Computed values

the reaction SiBrCl2* → SiCl2* + Br* on Si-terminated TiSi(210) (axes b < c < a) / harmonic transition-state theory on optB88-vdW//rev-vdW-DF2 (remark: the same calculation in rev-vdW-DF2 missed its lab check on barriers) / log10 of the forward rate constant in s⁻¹ (200 °C) 12.0 / log10 of the forward rate constant in s⁻¹ (300 °C) 12.1 / log10 of the forward rate constant in s⁻¹ (400 °C) 12.2 / log10 of the backward rate constant in s⁻¹ (300 °C, per site at unit coverages) 10.8
reaction step from RuOF₄* and AlH₃* to AlH₃F* and RuOF₃* on the Ru(0001) facet / harmonic transition-state theory on rev-vdW-DF2 (remark: this method missed its lab check on barriers) / log10 of the forward rate constant in s⁻¹ (200 °C, per site at unit coverages) 11.1 / log10 of the forward rate constant in s⁻¹ (300 °C, per site at unit coverages) 11.2 / log10 of the forward rate constant in s⁻¹ (400 °C, per site at unit coverages) 11.3 / log10 of the backward rate constant in s⁻¹ (300 °C, per site at unit coverages) -9.4
the reaction CH2CC(O)CHCCC* + O* → CHCC(O)CHCCC* + OH* on Ir(211) / harmonic transition-state theory on optB88-vdW//rev-vdW-DF2 (remark: the same calculation in rev-vdW-DF2 missed its lab check on barriers; a much lower path may exist) / log10 of the forward rate constant in s⁻¹ (200 °C, per site at unit coverages) -11.2 / log10 of the forward rate constant in s⁻¹ (300 °C, per site at unit coverages) -7.1 / log10 of the forward rate constant in s⁻¹ (400 °C, per site at unit coverages) -4.2 / log10 of the backward rate constant in s⁻¹ (300 °C, per site at unit coverages) -6.3
the reaction Ta((CH3)3CN)(N(CH3)2)3* → Ta((CH3)3CN)(CH3NCH2)(N(CH3)2)2* + H* on Al-terminated Al3Ta(110) / harmonic transition-state theory on r2SCAN+rVV10//rev-vdW-DF2 (remark: the same calculation in rev-vdW-DF2 missed its lab check on barriers; the barrier may be too low, as DFT didn't follow the whole path) / log10 of the forward rate constant in s⁻¹ (200 °C) -0.5 / log10 of the forward rate constant in s⁻¹ (300 °C) 1.8 / log10 of the forward rate constant in s⁻¹ (400 °C) 3.4 / log10 of the backward rate constant in s⁻¹ (300 °C, per site at unit coverages) 1.7 / log10 of the reaction probability per collision from the gas (300 °C) 0.0
the reaction CHNH* → HCN* + H* on Si-terminated NiSi2(111) / harmonic transition-state theory on RPBE//rev-vdW-DF2 / log10 of the forward rate constant in s⁻¹ (200 °C) -2.7 / log10 of the forward rate constant in s⁻¹ (300 °C) 0.0 / log10 of the forward rate constant in s⁻¹ (400 °C) 1.9 / log10 of the backward rate constant in s⁻¹ (300 °C, per site at unit coverages) 0.9
surface reaction MoF₅(ads) + B(ads) → MoF₄(ads) + BF(ads) on Mo(110) bearing 23.2 preadsorbed B per nm², slab cell with a surface area of 1.12 nm² / harmonic transition-state theory on rev-vdW-DF2 (remark: this method missed its lab check on clean surfaces' barriers; a ligand has nearly left the adsorbed molecule; the barrier may be too high, as the path starts above the reactants' lowest state; only an estimate, as no saddle converged) / log10 of the forward rate constant in s⁻¹ (200 °C, per site at unit coverages) -1.8 / log10 of the forward rate constant in s⁻¹ (300 °C, per site at unit coverages) 0.8 / log10 of the forward rate constant in s⁻¹ (400 °C, per site at unit coverages) 2.7
SiF₂I* -> SiF₂* + I* on δ-Ni₂Si(100) with Ni termination, in the b < a < c setting / harmonic transition-state theory on optB88-vdW//rev-vdW-DF2 (remark: the same calculation in rev-vdW-DF2 missed its lab check on barriers; a bond is so stretched that an adsorbate may be little more than its pieces) / log10 of the forward rate constant in s⁻¹ (200 °C) 10.6 / log10 of the forward rate constant in s⁻¹ (300 °C) 10.9 / log10 of the forward rate constant in s⁻¹ (400 °C) 11.2
the reaction Ti(CH3CH(CH3)O)3N* + H* → Ti(CH3CH(CH3)O)2N* + CH3CH(CH3)OH* on N/Ti-terminated TiN(100) / harmonic transition-state theory on RPBE//rev-vdW-DF2 (remark: the saddle is only one stage's, and another may be higher; DFT didn't follow the whole path) / log10 of the forward rate constant in s⁻¹ (200 °C, per site at unit coverages) 0.8 / log10 of the forward rate constant in s⁻¹ (300 °C, per site at unit coverages) 2.9 / log10 of the forward rate constant in s⁻¹ (400 °C, per site at unit coverages) 4.4 / log10 of the backward rate constant in s⁻¹ (300 °C, per site at unit coverages) 6.4